DFT results

rhombohedral Cd₅Mn₃Se₄Te₄ (R3m), same cell size and shape as Cd₅Zn₃Se₄Te₄
functional: DFT-PBEsol
average nearest-neighbor distance: 2.621 Å
average of the 4 shortest interatomic distances from the Mn site: 2.602 Å

tetragonal Zr₂LiAu (P4/mmm), same cell size and shape as Zr₂PdAu
functional: DFT-PBEsol
average nearest-neighbor distance: 2.927 Å
average of the 12 shortest interatomic distances from the Li site: 2.959 Å

hexagonal AuGa (P6₃/mmc)
functional: DFT-PBEsol
average nearest-neighbor distance: 2.644 Å
a-axis lattice constant: 3.855 Å
c: 5.713 Å
average of the 6 shortest interatomic distances from the Ga site: 2.644 Å

trigonal Pb₄Zn₂Se₅Te (P-3m1), same cell size and shape as Pb₄Cd₂Se₅Te
functional: DFT-r2SCAN
average nearest-neighbor distance: 3.008 Å
average of the 6 shortest interatomic distances from the Zn site: 2.908 Å

Sr2BN2H (R-3m), on the lattice of Ba2BN2H
functional: DFT-HSE06
average nearest-neighbor distance: 2.074 Å
average of the 3 shortest interatomic distances from the Sr site: 2.608 Å

tetragonal TaNi₆Sn (P4/mmm), same cell size and shape as TaPt₆Sn
functional: DFT-r2SCAN
average nearest-neighbor distance: 2.697 Å
average of the 12 shortest interatomic distances from the Ni site: 2.835 Å

trigonal TlZnRhI₆ (P312), same cell size and shape as TlCdRhI₆
functional: DFT-HSE06
average nearest-neighbor distance: 2.815 Å
average of the 6 shortest interatomic distances from the Zn site: 2.888 Å

Al2AsSb (R3m), +3% uniaxial strain along [0001], other dimensions held
functional: DFT-r2SCAN
average nearest-neighbor distance: 2.551 Å
distance from antimony to the closest atom in its first coordination shell: 2.634 Å
first-shell Sb bond distance (max.): 2.724 Å

TlPS2Se2 (C2), on the lattice of InPS2Se2
functional: DFT-r2SCAN
average nearest-neighbor distance: 2.196 Å
average of the 4 shortest interatomic distances from the Tl site: 2.646 Å

monoclinic ZnTeO₄ (P2/c), same cell size and shape as ZnWO₄
functional: DFT-r2SCAN
average nearest-neighbor distance: 1.912 Å
average of the 6 shortest interatomic distances from the Te site: 1.948 Å

trigonal V₂TiSiC₄ (P3m1), uniaxial strain ∥ [0001]: +2.25%, transverse dimensions constant
functional: DFT-r2SCAN
average nearest-neighbor distance: 1.927 Å
distance from vanadium to the closest atom in its first coordination shell: 1.870 Å
first-shell V bond distance (max.): 2.069 Å

tetragonal Rh₃Al (P4/mbm), same cell size and shape as Pd₃Al
functional: DFT-PBEsol
average nearest-neighbor distance: 2.558 Å
mean radius of the first coordination shell around the rhodium site: 2.767 Å

rhombohedral Sn₄S₂SeTe (R3m), same cell size and shape as Pb₄S₂SeTe
functional: DFT-PBEsol
average nearest-neighbor distance: 2.919 Å
average of the 6 shortest interatomic distances from the Sn site: 3.050 Å

monoclinic Mo₃Ni₂ (C2/m), same cell size and shape as Fe₃Ni₂
functional: DFT-PBEsol
average nearest-neighbor distance: 2.338 Å
average of the 14 shortest interatomic distances from the Mo site: 2.611 Å

trigonal ordered GaAs₀.₂₅Sb₀.₇₅ (P3m1), same cell size and shape as In₄AsSb₃
functional: DFT-r2SCAN
average nearest-neighbor distance: 2.750 Å
average of the 4 shortest interatomic distances from the Ga site: 2.793 Å

trigonal W₃Se₄Te₂ (P-3m1), same cell size and shape as Zr₃Se₄Te₂
functional: r2SCAN+rVV10
average nearest-neighbor distance: 2.659 Å
average of the 6 shortest interatomic distances from the W site: 2.681 Å

YBO3 (P21/m), on the lattice of LaBO3
functional: DFT-PBEsol
average nearest-neighbor distance: 1.568 Å
average of the 12 shortest interatomic distances from the Y site: 2.702 Å

tetragonal In₂PdNi (P4/mmm), under +6.75% shear between [001] and [100]
functional: DFT-r2SCAN
average nearest-neighbor distance: 2.683 Å
distance from nickel to the closest atom in its first coordination shell: 2.683 Å
first-shell Ni bond distance (max.): 2.859 Å

orthorhombic AgCd₂InSe₂S₂ (Fmm2), same cell size and shape as NaCd₂InSe₂S₂
functional: DFT-r2SCAN
average nearest-neighbor distance: 2.572 Å
average of the 4 shortest interatomic distances from the Ag site: 2.668 Å

rhombohedral W₄Pt (R-3m), same cell size and shape as V₄Pt
functional: DFT-r2SCAN
average nearest-neighbor distance: 2.519 Å
average of the 14 shortest interatomic distances from the W site: 2.770 Å

Pb3GeSSe3 (Cm), on the lattice of Pb3SnSSe3
functional: DFT-HSE06
average nearest-neighbor distance: 2.797 Å
average of the 6 shortest interatomic distances from the Ge site: 2.978 Å

tetragonal AuSn₂In (I4/mmm), same cell size and shape as AuAg₂In
functional: DFT-r2SCAN
average nearest-neighbor distance: 2.891 Å
average of the 12 shortest interatomic distances from the Sn site: 2.964 Å

Ag3TaS2Te2 (C2), on the lattice of Ag3BiS2Te2
functional: DFT-PBEsol
average nearest-neighbor distance: 2.486 Å
average of the 4 shortest interatomic distances from the Ta site: 2.474 Å

CdZrO3 (Pnma), on the lattice of CaZrO3
functional: DFT-r2SCAN
average nearest-neighbor distance: 2.148 Å
average of the 8 shortest interatomic distances from the Cd site: 2.556 Å

orthorhombic tungsten trioxide (WO₃) (Pbcm), uniaxial strain ∥ [100]: +1.5%, transverse dimensions constant
functional: DFT-HSE06
average nearest-neighbor distance: 1.784 Å
distance from oxygen to the closest atom in its first coordination shell: 1.739 Å
first-shell O bond distance (max.): 1.888 Å

HfTiVN3 (P3m1), +1.6% biaxial strain in the (0001) plane, other dimensions held
functional: DFT-r2SCAN
average nearest-neighbor distance: 2.156 Å
distance from hafnium to the closest atom in its first coordination shell: 2.197 Å
first-shell Hf bond distance (max.): 2.230 Å

trigonal WTiC (P-3m1), same cell size and shape as WMoC
functional: DFT-r2SCAN
average nearest-neighbor distance: 2.117 Å
average of the 3 shortest interatomic distances from the Ti site: 2.116 Å

cubic Ag₃VTe₄ (P-43m), biaxially strained by +2% in the (110) plane, cell otherwise fixed
functional: DFT-HSE06
average nearest-neighbor distance: 2.643 Å
distance from silver to the closest atom in its first coordination shell: 2.764 Å
first-shell Ag bond distance (max.): 2.775 Å

Ti3Zn2Si (P4/mmm), on the lattice of Ti3Zn2Ga
functional: DFT-r2SCAN
average nearest-neighbor distance: 2.735 Å
average of the 12 shortest interatomic distances from the Si site: 2.725 Å

cubic LiGaC (F-43m)
functional: DFT-r2SCAN
remark: doubtful: two programs disagree under PBEsol
average nearest-neighbor distance: 2.144 Å
a-axis lattice constant: 4.951 Å
average of the 4 shortest interatomic distances from the Ga site: 2.144 Å

trigonal In₃GaSb₂As₆ (P3m1), same cell size and shape as In₃GaAl₂As₆
functional: DFT-r2SCAN
average nearest-neighbor distance: 2.526 Å
average of the 4 shortest interatomic distances from the Sb site: 2.686 Å

orthorhombic germanium dioxide (GeO₂) (Pna2₁), +1% [100] uniaxial strain
functional: DFT-r2SCAN
remark: doubtful: two programs disagree under PBEsol
average nearest-neighbor distance: 1.742 Å
distance from oxygen to the closest atom in its first coordination shell: 1.742 Å
first-shell O bond distance (max.): 1.748 Å